Calculated properties

| Compound | Space group | Case | Theory | Remark | Surface energy [J/m2] |
|---|---|---|---|---|---|
| (221)-oriented Ru₃TaB surface | Pm3̄m | - | r²SCAN | - | 3.0 |
| (011)-oriented WTa₃ surface | Immm | - | r²SCAN | - | 3.0 |
| (110)-oriented Mn₅Nb₄Li₆H₃₀ surface | I4 | - | r²SCAN | perhaps lowered by a distortion | 0.6 |
| (221)-oriented MnW₂B₂ surface | P4/mbm | - | r²SCAN | - | 3.4 |
| Mn2CrS3 | Ibam | (100) surface | r²SCAN | may be polar | 0.7 |
| (114)-oriented MnNb₂B₄ surface | Immm | - | r²SCAN | - | 2.7 |
| (101̄0)-oriented SnKAs surface | P6₃mc | - | r²SCAN+rVV10 | - | 0.6 |
| Zr2Ir3Pt3 | Pmmm | (111) surface | PBEsol | - | 2.8 |